Computed values

According to HSE06 hybrid DFT, BaAu₂Bi₂ intermetallic (P2₁/m) (fixed BaAu₂Sb₂ cell) has a DOS within ~0.2 eV of EF of 0.286 states/eV per atom.
According to revTPSS, ZrWGe (P-62m) has a DOS within ~0.2 eV of EF of 1.062 states/eV per atom.
According to mBEEF, TiPtAuZn intermetallic (I-4m2) has a DOS within ~0.2 eV of EF of 0.653 states/eV per atom and an avg. Fermi velocity vF of 4.665 10⁵ m/s.
According to DFT-LDA, PtPd intermetallic (Pmmn) has a DOS within ~0.2 eV of EF of 1.872 states/eV per atom and an avg. Fermi velocity vF of 2.820 10⁵ m/s.
At the r2SCAN-L level, In₅N₄P (R3m) (at 20 GPa) shows a DOS within ~0.2 eV of EF of 0.061 states/eV per atom.
According to PBEsol+SOC, RuAgO₄ (ruthenium silver oxide) (I-4) has a DOS within ~0.2 eV of EF of 0.818 states/eV per atom, a largest single-site spin moment (m_max) of 0.283 μB and a largest single-atom μ_orb (magnitude) of 0.014 μB.
According to HISS, ScZn2Sb (I4/mmm) has a DOS within ~0.2 eV of EF of 0.465 states/eV per atom and an avg. Fermi velocity vF of 7.664 10⁵ m/s.
At the r2SCAN meta-GGA level, β1-Ni₃Si shows a DOS within ~0.2 eV of EF of 0.547 states/eV per atom, an avg. Fermi velocity vF of 1.579 10⁵ m/s, a directionally averaged bare plasma frequency of 1.973 eV and an orientation-averaged ρλ product of 22.72 10⁻¹⁶ Ω m².
According to HSE06 hybrid DFT, SrAl₂GaSi (strontium aluminum gallium silicide) (I4mm) has a DOS within ~0.2 eV of EF of 0.425 states/eV per atom.
At the TM level, Mn₂Fe intermetallic (C2/c) shows a DOS within ~0.2 eV of EF of 1.077 states/eV per atom.
At the OFR2 level, HfTaGaC (hafnium tantalum gallium carbide) (P-3m1) (-0.5% biaxial strain parallel to (11-20)) shows a DOS within ~0.2 eV of EF of 0.291 states/eV per atom.
According to HSE06 hybrid DFT, HfNb3P2 (I4mm) has a DOS within ~0.2 eV of EF of 0.484 states/eV per atom.
According to DFT (PBEsol), IrCu intermetallic (P4mm) has a DOS within ~0.2 eV of EF of 0.944 states/eV per atom, a Hill shear modulus of 105.2 GPa, a VRH-averaged elastic modulus E of 276.4 GPa, a second-order elastic constant C11 of 426.0 GPa, a second-order elastic constant C12 of 175.5 GPa and a second-order elastic constant C13 of 210.6 GPa.
According to DFT (PBEsol), V₂Ga intermetallic (I4/mmm) has a DOS within ~0.2 eV of EF of 0.904 states/eV per atom, an avg. Fermi velocity vF of 2.679 10⁵ m/s, a Hill shear modulus of 92.34 GPa, a VRH-averaged elastic modulus E of 235.1 GPa, a second-order elastic constant C11 of 255.9 GPa and a second-order elastic constant C12 of 161.0 GPa.
According to vdW-DF-cx, CdFe₂SiP (I4mm) (remark: doubtful: the average over energy may be far from the value at the Fermi level itself, and can even change the other way) has a DOS within ~0.2 eV of EF of 0.820 states/eV per atom.
At the vdW-DF2 level, SrPdAuSi₂ (strontium palladium gold silicide) (I-4m2) (-1.2% axial strain in the [110] direction) shows a DOS within ~0.2 eV of EF of 0.469 states/eV per atom, a total energy per atom referenced to zero strain of 0.450 meV per atom and an axial stress under uniaxial loading (tensile positive) of -0.571 GPa.
At the DFT (PBEsol) level, Ag₃Au₂Zn intermetallic (P4/mmm) shows a DOS within ~0.2 eV of EF of 0.265 states/eV per atom, a directionally averaged bare plasma frequency of 8.097 eV, a Drude plasma frequency for light polarized in the basal plane of 8.177 eV, a c-axis Drude plasma frequency of 7.935 eV, an orientation-averaged ρλ product of 9.272 10⁻¹⁶ Ω m² and a ρ0λ within the basal plane of 9.047 10⁻¹⁶ Ω m².
At the r2SCAN meta-GGA level, V₂Ir₃In intermetallic (P4/mmm) shows a DOS within ~0.2 eV of EF of 0.945 states/eV per atom.
At the r2SCAN meta-GGA level, FeNi₄ intermetallic (Immm) (+1.5% biaxial strain parallel to (100)) shows a DOS within ~0.2 eV of EF of 0.922 states/eV per atom, a spin polarization near EF of -69.32 %, a largest single-site spin moment (m_max) of 3.073 μB, a total energy per atom referenced to zero strain of 6.151 meV per atom and an average in-plane normal stress (+ tensile, − compressive) of 5.986 GPa.
At the PBEsol+D3 level, In₂GaAs₂Sb (P-3m1) shows a DOS within ~0.2 eV of EF of 0.483 states/eV per atom.
At the BEEF-vdW level, D022 TaAl3 (I4/mmm) (+1% biaxial strain in the (001) plane) shows a DOS within ~0.2 eV of EF of 0.176 states/eV per atom, an avg. Fermi velocity vF of 3.135 10⁵ m/s, a total energy per atom referenced to zero strain of 3.078 meV per atom and an average in-plane normal stress (+ tensile, − compressive) of 3.098 GPa.
At the r2SCAN meta-GGA level, Sc₂SbSe (P4/mmm) shows a DOS within ~0.2 eV of EF of 0.459 states/eV per atom and an avg. Fermi velocity vF of 5.464 10⁵ m/s.
According to rev-vdW-DF2, Ti₅WCu₂ intermetallic (I4/mmm) has a DOS within ~0.2 eV of EF of 1.336 states/eV per atom.
At the SCAN+rVV10 level, CaZrZnGa intermetallic (F-43m) shows a DOS within ~0.2 eV of EF of 0.764 states/eV per atom and an avg. Fermi velocity vF of 3.652 10⁵ m/s.
At the r2SCAN meta-GGA level, Ba₂Cd₂Au₄ZnCu (C222) (fixed Ba₂Cd₂Au₄ZnAg cell) (remark: doubtful) shows a DOS within ~0.2 eV of EF of 0.360 states/eV per atom.
At the HSE06 hybrid DFT level, Pt₂Cu₃ intermetallic (R-3m) (-2.4% biaxial strain parallel to (0001)) shows a DOS within ~0.2 eV of EF of 0.263 states/eV per atom, a total energy per atom referenced to zero strain of 22.91 meV per atom and an average in-plane normal stress (+ tensile, − compressive) of -12.19 GPa.
According to optPBE-vdW, Nb₂CuSn intermetallic (P4/mmm) has a DOS within ~0.2 eV of EF of 0.458 states/eV per atom.
According to HSE06 hybrid DFT, PdPtAgGa intermetallic (I4/mmm) (+2% equibiaxial strain in (001), other strain components zero) has a DOS within ~0.2 eV of EF of 0.228 states/eV per atom, a total energy per atom referenced to zero strain of 11.46 meV per atom and an average in-plane normal stress (+ tensile, − compressive) of 5.689 GPa.
According to HSE06 hybrid DFT, WVIr₂ intermetallic (P4/mmm) has a DOS within ~0.2 eV of EF of 0.564 states/eV per atom and an avg. Fermi velocity vF of 6.585 10⁵ m/s.
According to WC, La₄NiGa₃ intermetallic (Pmm2) has a DOS within ~0.2 eV of EF of 1.013 states/eV per atom.
According to HSE06 hybrid DFT, PtAg₅ intermetallic (P-6m2) has a DOS within ~0.2 eV of EF of 0.245 states/eV per atom.
According to r2SCAN meta-GGA, TiCu₃S₄ (titanium copper sulfide) (I-42m) has a DOS within ~0.2 eV of EF of 0.928 states/eV per atom.